First-principles data

Q: What does transition-state theory on optB88-vdW//r2SCAN+rVV10 (no better than guessing on published processes) give for the initial uptake of HfCl4 after the inhibitor thiophene (100 Pa; a layer with a one-molecule gap in each cell wherever it stays) on clean tungsten (110) versus OH-terminated amorphous SiO₂ (4.1 OH/nm²) (at 10 Pa precursor) (remark: r2SCAN+rVV10 missed its lab check on sticking probabilities; first steps on ideal surfaces, not a film's selectivity; one patch of a glass that a learned potential made; the slab has a lower form; this approach missed its lab check on selectivity; uptake on W(110) may be too high)?
A: The log10 of the relative uptake rate on W(110) versus SiO₂ at 150 °C is 0.0 and the log10 of the relative uptake rate on W(110) versus SiO₂ at 250 °C is 0.0.